NaPt2S3 (R-3m), (0001) surface | RPBE (remark: relaxed again to a volume 10% larger than its try's) | DFT-RPBE H2O adsorption energy: -0.54 eV